compound; case; theory; energy of the first inflection in the oxygen K-edge XANES in the full core-hole (FCH) approximation [eV]; full-core-hole first-peak position in O 1s XAS [eV]; cross-section σ at the first oxygen K-edge NEXAFS peak with a full 1s hole [Mb]; energy of the strongest O K-edge peak (full core hole) [eV]
trirutile Cr2TeO6; element: O, hole: whole; r2SCAN, with a whole hole; 531.0; 531.7; 0.934; 541.6